Calculated properties

compound	case	method	remark	dissociation energy at 0 K [eV]
gas-phase dissociation Te(tBu)Cl → TeCl + tBu	-	CCSD(T)//ωB97X-D3(BJ)	not checked against measurements	2.14
gas-phase dissociation In(OH)(Me-amd)2 → In(Me-amd)2 + OH	Me-amd: N,N'-dimethylacetamidinato	ωB97M-V//ωB97X-D3(BJ)	not checked against measurements	3.95
gas-phase dissociation Cr(C2Me2)(CO)4 → Cr(C2Me2)(CO)3 + CO	C2Me2: 2-butyne	B2GP-PLYP-D3(BJ)//ωB97X-D3(BJ)	not checked against measurements; a ground state's spin is unsure	2.14
gas-phase dissociation TeMePh → TeMe + Ph	-	PBE0-D3(BJ)//ωB97X-D3(BJ)	not checked against measurements	2.64
gas-phase dissociation SiMe3(nBu) → SiMe2(nBu) + CH3	-	CCSD(T)//ωB97X-D3(BJ)	not checked against measurements	3.96
gas-phase dissociation S(OH)(OtBu) → S(OH) + OtBu	-	CCSD(T)//ωB97X-D3(BJ)	not checked against measurements	2.87
gas-phase dissociation NbHEt4 → NbHEt3 + C2H5	-	PBE0-D3(BJ)//ωB97X-D3(BJ)	not checked against measurements	1.84
gas-phase dissociation VCl3(NMe2) → VCl3 + NMe2	-	CCSD(T)//ωB97X-D3(BJ)	not checked against measurements; some of this molecule's thresholds have a large triples correction; spin-contaminated	3.03
gas-phase loss of THF from LaCl₃(thf)	thf: tetrahydrofuran	ωB97M-V//ωB97X-D3(BJ)	not checked against measurements	1.38
gas-phase dissociation Ni(dmae)2 → Ni(dmae) + dmae	dmae: 2-dimethylaminoethoxo	r²SCAN-D4//ωB97X-D3(BJ)	not checked against measurements; the double hybrid and the other functionals disagree	4.45
dissociation of TiCl₃(NSi₂H₆) into TiCl₂(NSi₂H₆) and Cl in the gas phase	-	CCSD(T)//ωB97X-D3(BJ)	not checked against measurements; some of this molecule's thresholds have a large triples correction	4.20
gas-phase dissociation Ru(vtms)(CO)4 → Ru(CO)4 + SiMe3(vinyl)	vtms: vinyltrimethylsilane	B2GP-PLYP-D3(BJ)//ωB97X-D3(BJ)	not checked against measurements	1.38